According to PBEsol on r2SCAN geometries, dissolved Y in V2N (P-31m) (rich limits set by the pure elements or spontaneous vacancies, ignoring other compounds) (remark: the same calculation in r2SCAN missed its lab check) has an equilibrium activation energy for diffusion by the V vacancy mechanism, relative to its most stable site (V-rich limit) of 5.22 eV and an equilibrium activation energy Q for diffusion via V vacancies in the N-rich limit, measured from its lowest-energy site of 3.54 eV.
At the RPBE on r2SCAN geometries level, Li impurity in vanadium(III) nitride (P-6m2) (rich limits set by the pure elements or spontaneous vacancies, ignoring other compounds) (remark: the same calculation in r2SCAN missed its lab check; this route is in doubt) shows an equilibrium activation energy for diffusion by the V vacancy mechanism, relative to its most stable site (V-rich limit) of 5.68 eV and an equilibrium activation energy Q for diffusion via V vacancies in the N-rich limit, measured from its lowest-energy site of 3.74 eV.